According to TASK, NaGaAs(001) surface (space group C2/m, no. 12) (7.1 Å thick layer) has an ionization potential (IP) of 2.52 eV.

According to DFT-PBEsol, a neutral cobalt vacancy in CoNi2 (space group Immm, no. 71) (27-atom cell, Ni-rich growth conditions) has a formation enthalpy of 1.96 eV.

According to vdW-DF3-opt2, substitutional yttrium on the hafnium site in HfNb2C2 (space group C2/m, no. 12) (1-in-7 replacement) (remark: doubtful: it includes the strain energy of another functional's geometry) has a substitution energy of 1.04 eV.

At the PBEsol+DMFT level, L12 Pd3Sn (space group Pm-3m) shows a maximum long-time d-shell magnetic moment in the paramagnetic phase of 0.000 μ_B and a maximum instantaneous local moment of a d shell of 0.674 μ_B.

At the DFT-r2SCAN level, WCr3(110) surface (space group Fm-3m, no. 225) (8.2 Å thick layer) shows an E_surf of 3.49 J/m2.

At the PBEsol+DMFT level, the (100) surface of CaMnRuSi2 (space group I-4m2) (6.0 Å film) shows a maximum long-time d-shell magnetic moment in the paramagnetic phase of 3.438 μ_B and a maximum instantaneous local moment of a d shell of 3.584 μ_B.

According to DFT-r2SCAN, a neutral oxygen vacancy (site 2 of 5) in TaTi5O12 (space group C2/m, no. 12) (36-site supercell, all Δμ = 0 relative to the elemental phases) has a formation enthalpy of 6.16 eV.

According to DFT (LDA), CoIn8 (space group P-62m, no. 189) (remark: doubtful: it includes the strain energy of another functional's geometry) has a formation energy from the elements of 0.04 eV atom⁻¹.

According to DFT-PBEsol, substitutional niobium on the iron site in L12-ordered Fe3Pt (1-in-24 replacement) has a density of states within about 0.4 eV of the Fermi energy of 1.218 states/eV per atom, a spin polarization P close to the Fermi level of -24.50 %, a total spin moment per cell of 58.8 μ_B and a max. atomic spin moment ms of 2.593 μ_B.

According to AM05, Co5Pd (space group P4/mmm, no. 123) has a net spin moment of 1.41 Bohr magnetons per atom.

According to DFT-PBEsol, Mn4Co4Si3Ge (space group Pm) has a spin polarization P close to the Fermi level of -21.63 %, a max. atomic spin moment ms of 2.838 μ_B and a mixing enthalpy with respect to Pnma MnCoSi and Pnma MnCoGe of 2.406 meV/atom.

At the BEEF-vdW level, SrAgCrTe3(001) surface (space group P21/m, no. 11) (9.4 Å thick layer) shows a calculated electronic band gap of 0.00 eV.

According to r2SCAN+D3(BJ)-ATM, Rh2ZnGe (space group Fm-3m) has an atomic volume of 13.4 Å³ per atom.

At the DFT-PBEsol level, Ni3Cu2Ga (space group P-3m1, no. 164) shows an a of 3.971 Å and a lattice parameter c of 4.872 Å.

At the MACE-MPA-0 (machine-learned potential) level, LaB7C (space group P-6m2, no. 187) shows an atomic volume of 13.7 Å³ per atom.

According to DFT (LDA), Y3Ag2Si4(010) surface (space group C2/m, no. 12) (6.3 Å thick layer) has a calculated electronic band gap of 0.00 eV.

According to DFT-HSE06, Ti2Cr2C3N (space group R-3m, no. 166) has a density of states within about 0.2 eV of the Fermi energy of 0.295 states/eV per atom.

According to DFT-PBEsol, La8As3PSe4 (space group C2, no. 5) has an atomic volume of 27.7 Å³ per atom.

According to GAM, MnFe4Co(11-20) surface (space group P3m1, no. 156) (7.3 Å thick layer) has a calculated electronic band gap of 0.00 eV.

According to DFT-r2SCAN, substitutional germanium on the arsenic site in InB2P2As (space group P3m1, no. 156) (1-in-4 replacement) has a substitution energy of 0.15 eV.

According to WC, Hg2Zn6SeS7 (space group P1, no. 1) (dopant pair: middle) (remark: doubtful: it includes the strain energy of another functional's geometry) has a defect pairing energy (negative when pairing is favourable) of 0.076 eV.

At the DFT-PBEsol level, Rh2Co2Hg2AlGa (space group P-4m2, no. 115) shows a net spin moment of 0.05 Bohr magnetons per atom.

At the DFT (LDA) level, substitutional tungsten on the tantalum site in L12 TaCo3 (1-in-8 replacement) (remark: doubtful: it includes the strain energy of another functional's geometry) shows a substitution energy of 0.55 eV.

According to DFT-r2SCAN, neutral antisite platinum on the magnesium sublattice in MgZr2Pt (space group P4mm, no. 99) (cell size N_atoms = 32) has a mean radial shift ⟨Δr⟩ of the defect's first neighbours (negative if inward) of -0.025 Å and a maximum atomic displacement in the host lattice of 0.302 Å.

According to DFT-r2SCAN, a neutral Ru-on-Rh antisite in TaRu2Rh (space group P4/mmm) (32-atom cell) has a density of states within about 0.4 eV of the Fermi energy of 0.926 states/eV per atom.

According to v2-sregTM, the (001) surface of Cr2Fe5 (space group I4/mmm) (9.6 Å film) has a density of states within about 0.2 eV of the Fermi energy of 0.872 states/eV per atom, a spin polarization P close to the Fermi level of 57.73 % and a max. atomic spin moment ms of 2.924 μ_B.

According to DFT-HSE06, SiGe(010) surface (space group Pnnm, no. 58) (11.8-Å-thick slab passivated with hydrogen) has an ionization potential (IP) of 4.85 eV.

According to DFT-HSE06, substitutional titanium on the mercury site in stannite-type Cu2HgSiTe4 (1-in-4 replacement) (remark: doubtful) has a calculated largest Eg near the Fermi energy of 0.662 eV.

At the DFT-r2SCAN level, substitutional tantalum on the tungsten site (site 1 of 2) in W4MoN5 (space group P-6m2, no. 187) (1-in-16 replacement) shows a substitution energy of -2.51 eV.

At the HISS level, substitutional germanium on the arsenic site in MnPd5As (space group P4/mmm, no. 123) (1-in-4 replacement) shows a density of states within about 0.4 eV of the Fermi energy of 0.228 states/eV per atom, a spin polarization P close to the Fermi level of 13.07 %, a total spin moment per cell of 18.81 μ_B and a max. atomic spin moment ms of 4.610 μ_B.

According to DFT-r2SCAN, a neutral magnesium vacancy (site 2 of 3) in Mg3Cd3S2Se4 (space group Cm, no. 8) (cell size N_atoms = 36) has a total spin moment per cell of 2 μ_B and a max. atomic spin moment ms of 0.331 μ_B.

According to MACE-MPA-0 (machine-learned potential), a neutral manganese vacancy in orthorhombic MnNiGe (space group Pnma, no. 62) (24-site supercell, all Δμ = 0 relative to the elemental phases) has a formation enthalpy of 0.91 eV.